Calculated properties

[PET-OMat-S (machine-learned potential)] hexagonal LiZnP (P6_3mc): C44 = 40.42 GPa, VRH Poisson's ratio = 0.210, speed of sound (longitudinal, polycrystalline) = 5.481 km s⁻¹, isotropic aggregate VS = 3.319 km s⁻¹, Debye characteristic temperature from elastic data = 439.5 K
[EAM (force field)] rhombohedral Ni3PtAu4 (R-3m): C44 = 40.40 GPa, maximum zone-centre vibrational frequency of the computational cell = 198.9 cm^-1, E_mix (ref. PtAu and NiAu, both R-3m) = -7.326 meV/atom, VRH Poisson's ratio = 0.384, speed of sound (longitudinal, polycrystalline) = 3.657 km s⁻¹, isotropic aggregate VS = 1.589 km s⁻¹
[PET-MAD-S 1.6 (machine-learned potential)] hexagonal Y3AgAl3Ge2 (P-62m): C44 = 59.37 GPa, VRH Poisson's ratio = 0.265, speed of sound (longitudinal, polycrystalline) = 4.989 km s⁻¹, isotropic aggregate VS = 2.821 km s⁻¹, Debye characteristic temperature from elastic data = 341.8 K
[PBEsol] rhombohedral GaInS2 (R3m): C44 = 20.62 GPa, VRH Poisson's ratio = 0.284, speed of sound (longitudinal, polycrystalline) = 4.040 km s⁻¹, isotropic aggregate VS = 2.219 km s⁻¹, Debye characteristic temperature from elastic data = 266.8 K
[GAM] tetragonal CsRb4AgO2Te (P4/mmm): C44 = 1.93 GPa, maximum zone-centre vibrational frequency of the computational cell = 450.3 cm^-1, E_mix (ref. Cs5AgO2Te and Rb5AgO2Te, both P4/mmm) = 2.446 meV/atom, VRH Poisson's ratio = 0.364, speed of sound (longitudinal, polycrystalline) = 2.626 km s⁻¹, isotropic aggregate VS = 1.215 km s⁻¹
[PET-OMAD-S (machine-learned potential)] trigonal Hf2TiRh9 (P-3m1): C44 = 98.59 GPa, VRH Poisson's ratio = 0.280, speed of sound (longitudinal, polycrystalline) = 5.396 km s⁻¹, isotropic aggregate VS = 2.981 km s⁻¹, Debye characteristic temperature from elastic data = 406.6 K
[PET-OMat-S (machine-learned potential)] CsIrS2 (R3m): C44 = 27.34 GPa, VRH Poisson's ratio = 0.269, speed of sound (longitudinal, polycrystalline) = 4.081 km s⁻¹, isotropic aggregate VS = 2.294 km s⁻¹, Debye characteristic temperature from elastic data = 267.6 K
[PET-MAD-S 1.6+D3(BJ) (machine-learned potential)] FrLuS2 (P63/mmc): C44 = 18.41 GPa, VRH Poisson's ratio = 0.265, speed of sound (longitudinal, polycrystalline) = 3.455 km s⁻¹, isotropic aggregate VS = 1.953 km s⁻¹, Debye characteristic temperature from elastic data = 212.5 K
[PET-OMAD-S (machine-learned potential)] rhombohedral Hg3ZnSeTe3 (R3m): C44 = 12.02 GPa, VRH Poisson's ratio = 0.362, speed of sound (longitudinal, polycrystalline) = 2.901 km s⁻¹, isotropic aggregate VS = 1.350 km s⁻¹, Debye characteristic temperature from elastic data = 143.4 K
[PET-OMat-S (machine-learned potential)] tetragonal In3P2As (P-4m2): C44 = 38.82 GPa, VRH Poisson's ratio = 0.271, Vickers hardness predicted by an empirical model = 4.428 GPa, speed of sound (longitudinal, polycrystalline) = 4.387 km s⁻¹, isotropic aggregate VS = 2.460 km s⁻¹, Debye characteristic temperature from elastic data = 270.1 K
[PET-OMAD-S (machine-learned potential)] tetragonal TaNbMo2 (P4/mmm): C44 = 40.97 GPa, VRH Poisson's ratio = 0.379, speed of sound (longitudinal, polycrystalline) = 4.871 km s⁻¹, isotropic aggregate VS = 2.151 km s⁻¹, Debye characteristic temperature from elastic data = 285.1 K
[PBEsol] cubic Sc2AgSn (Fm-3m): C44 = 56.54 GPa, ħω_p (directional average) = 2.450 eV, direction-averaged ρλ = 15.07 10⁻¹⁶ Ω m², VRH Poisson's ratio = 0.349
[PET-OMat-S (machine-learned potential)] tetragonal Y4Ti4Ga3Ge (I4mm): C44 = 39.54 GPa, VRH Poisson's ratio = 0.283, speed of sound (longitudinal, polycrystalline) = 4.791 km s⁻¹, isotropic aggregate VS = 2.637 km s⁻¹, Debye characteristic temperature from elastic data = 314.2 K
[PET-MAD-S 1.6 (machine-learned potential)] RuCu2Al2 (P3m1): C44 = 39.93 GPa, VRH Poisson's ratio = 0.332, speed of sound (longitudinal, polycrystalline) = 5.418 km s⁻¹, isotropic aggregate VS = 2.720 km s⁻¹, Debye characteristic temperature from elastic data = 373.5 K
[PBEsol] rhombohedral Hg2Zn3S3Se2 (R3m): C44 = 19.88 GPa, VRH Poisson's ratio = 0.341, speed of sound (longitudinal, polycrystalline) = 3.850 km s⁻¹, isotropic aggregate VS = 1.893 km s⁻¹, Debye characteristic temperature from elastic data = 223.4 K
[PET-OMat-S (machine-learned potential)] RuAl5 (P-3m1): C44 = 31.93 GPa, VRH Poisson's ratio = 0.332, speed of sound (longitudinal, polycrystalline) = 5.979 km s⁻¹, isotropic aggregate VS = 3.002 km s⁻¹, Debye characteristic temperature from elastic data = 399.6 K
[WC] cubic Au3VSe4 (P-43m): C44 = 12.14 GPa, VRH Poisson's ratio = 0.313, speed of sound (longitudinal, polycrystalline) = 2.691 km s⁻¹, isotropic aggregate VS = 1.405 km s⁻¹, Debye characteristic temperature from elastic data = 156.4 K
[PET-OMat-S (machine-learned potential)] LiGePSe (R3m): C44 = 11.59 GPa, VRH Poisson's ratio = 0.290, speed of sound (longitudinal, polycrystalline) = 4.188 km s⁻¹, isotropic aggregate VS = 2.275 km s⁻¹, Debye characteristic temperature from elastic data = 269.4 K
[SevenNet-l3i5 (machine-learned potential)] rhombohedral Ba4MgSe5 (R-3m): C44 = 21.26 GPa, VRH Poisson's ratio = 0.364, speed of sound (longitudinal, polycrystalline) = 3.289 km s⁻¹, isotropic aggregate VS = 1.520 km s⁻¹, Debye characteristic temperature from elastic data = 158.2 K
[MACE-MPA-0 (machine-learned potential)] tetragonal TaMoW6 (P4/mmm): C44 = 121.4 GPa, VRH Poisson's ratio = 0.326, speed of sound (longitudinal, polycrystalline) = 5.497 km s⁻¹, isotropic aggregate VS = 2.792 km s⁻¹, Debye characteristic temperature from elastic data = 367.9 K
[PET-OMAD-S (machine-learned potential)] hexagonal ScS (P-6m2): C44 = 70.59 GPa, VRH Poisson's ratio = 0.222, speed of sound (longitudinal, polycrystalline) = 7.122 km s⁻¹, isotropic aggregate VS = 4.258 km s⁻¹, Debye characteristic temperature from elastic data = 541.5 K
[PET-OMAD-S (machine-learned potential)] MgZn5Te6 (P3m1): C44 = 17.13 GPa, VRH Poisson's ratio = 0.306, speed of sound (longitudinal, polycrystalline) = 3.684 km s⁻¹, isotropic aggregate VS = 1.947 km s⁻¹, Debye characteristic temperature from elastic data = 211.3 K
[SevenNet-l3i5 (machine-learned potential)] tetragonal YMoGa (P4/nmm) (remark: doubtful: it relaxed to a cell whose proportions differ from the given one's by over 8%): C44 = 40.28 GPa, VRH Poisson's ratio = 0.359
[PBEsol+SOC] cubic MgZrAuAg (F-43m): C44 = 60.58 GPa, VRH Poisson's ratio = 0.352, speed of sound (longitudinal, polycrystalline) = 4.232 km s⁻¹, isotropic aggregate VS = 2.020 km s⁻¹, Debye characteristic temperature from elastic data = 256.8 K
[PET-OMat-S (machine-learned potential)] tetragonal Ti2Pt2Cu2InAl (P-4m2): C44 = 73.38 GPa, VRH Poisson's ratio = 0.379, speed of sound (longitudinal, polycrystalline) = 4.456 km s⁻¹, isotropic aggregate VS = 1.970 km s⁻¹, Debye characteristic temperature from elastic data = 266.3 K
[PET-MAD-S 1.6+D3(BJ) (machine-learned potential)] HgZn4S5 (I-4m2): C44 = 32.95 GPa, VRH Poisson's ratio = 0.339, speed of sound (longitudinal, polycrystalline) = 4.633 km s⁻¹, isotropic aggregate VS = 2.286 km s⁻¹, Debye characteristic temperature from elastic data = 279.5 K
[MACE-MPA-0 (machine-learned potential)] rhombohedral BaAuZn2 (R-3m): C44 = 12.59 GPa, VRH Poisson's ratio = 0.320, speed of sound (longitudinal, polycrystalline) = 2.863 km s⁻¹, isotropic aggregate VS = 1.473 km s⁻¹, Debye characteristic temperature from elastic data = 165.9 K
[PBEsol] trigonal CdZn3Se2Te2 (P3m1): C44 = 17.27 GPa, VRH Poisson's ratio = 0.325, speed of sound (longitudinal, polycrystalline) = 3.736 km s⁻¹, isotropic aggregate VS = 1.901 km s⁻¹, Debye characteristic temperature from elastic data = 212.7 K
[PET-OMat-S (machine-learned potential)] trigonal Rb2YScS4 (P-3m1): C44 = 24.55 GPa, VRH Poisson's ratio = 0.250, speed of sound (longitudinal, polycrystalline) = 4.836 km s⁻¹, isotropic aggregate VS = 2.793 km s⁻¹, Debye characteristic temperature from elastic data = 311.0 K
[PET-OMAD-S (machine-learned potential)] hexagonal CaCu2Ga3 (P6/mmm): C44 = 44.67 GPa, VRH Poisson's ratio = 0.249, speed of sound (longitudinal, polycrystalline) = 4.610 km s⁻¹, isotropic aggregate VS = 2.664 km s⁻¹, Debye characteristic temperature from elastic data = 346.7 K
[PET-OMat-S (machine-learned potential)] AgZn2GaTe4 (I-42m): C44 = 24.19 GPa, VRH Poisson's ratio = 0.308, speed of sound (longitudinal, polycrystalline) = 3.416 km s⁻¹, isotropic aggregate VS = 1.798 km s⁻¹, Debye characteristic temperature from elastic data = 191.3 K
[PET-OMAD-S (machine-learned potential)] tetragonal SrMg2ZnGa (I4mm): C44 = 27.31 GPa, VRH Poisson's ratio = 0.315